Calculated properties

formula & space group & case & functional & remark & result & measured \\
\hline
orthorhombic InPdSb & Fmmm, #69 & on the lattice of AgInSb & HSE06 hybrid DFT & - & computed E$_{gap}$ 0.00 eV & - \\
RbTaF6 & Fm-3m & - & GW (G0W0 from r2SCAN) & - & computed E$_{gap}$ 11.41 eV & - \\
monoclinic Zn$_{2}$BeHgS$_{2}$Se$_{2}$ & P2, #3 & - & AM05 & - & volume 20.9 Å3/atom & - \\
Al2Ga2N3P & Cm & - & r2SCAN meta-GGA & - & calculated density 4.284 g/cm3; ⟨d$_{NN}$⟩ 1.985 Å; lattice parameter a 12.23 Å; unit-cell parameter b 3.314 Å; c lattice constant 5.752 Å; lattice parameter β (conventional cell) 117.7 ° & - \\
TeO2 & Aea2 & - & PBEsol+D3(BJ) & doubtful: it relaxed to a cell whose proportions differ from the given one's by over 8% & formation energy -0.86 eV/atom & TeO2 (P41212): formation enthalpy = -1.123 eV/atom (298 K) \\
hexagonal AlMoTi$_{2}$C$_{2}$ & P6$_{3}$mc, #186 & - & rev-vdW-DF2 & - & formation energy -0.70 eV/atom & - \\
trigonal Al$_{3}$InP$_{3}$As & P3m1, #156 & - & HISS & - & computed lowest direct bandgap 2.799 eV & - \\
Ga3AlP2Sb2 & Pmm2 & - & MACE-MPA-0 (machine-learned potential) & - & Hill-averaged shear modulus G$_{H}$ 32.80 GPa; E$_{Hill}$ 83.85 GPa; Poisson's ratio (Voigt–Reuss–Hill average) 0.278; hardness (Vickers, empirical estimate) 4.953 GPa; v$_{L}$ (polycrystal) 4.861 km/s; polycrystalline shear wave velocity 2.694 km/s & - \\
monoclinic Hg$_{2}$Zn$_{3}$CdS$_{5}$Se & Cm, #8 & - & r2SCANh+SOC & - & volume 22.8 Å3/atom & - \\
rhombohedral Zn$_{3}$Cd$_{4}$S$_{6}$Se & R3m, #160 & at 4 GPa & DFT-LDA & - & volume 21.1 Å3/atom & - \\
orthorhombic Mn$_{2}$LaGe$_{2}$N & Cmmm, #65 & +1% biaxial strain in the (001) plane & HSE03 & - & density of electronic states g(E) within roughly 0.4 eV on either side of the Fermi level 0.417 states/eV per atom; largest local spin magnetic moment μ$_{spin}$ 3.834 Bohr magnetons; energy difference ΔE with respect to the unstrained lattice 1.751 meV/atom; average in-plane stress (tensile positive) 1.596 GPa & - \\
Tl3AsSe3 & R3m & at 1 GPa & HSE03 & - & computed E$_{gap}$ 0.97 eV & Tl3AsSe3 (R3m) at ambient pressure: band gap = 1.3 eV \\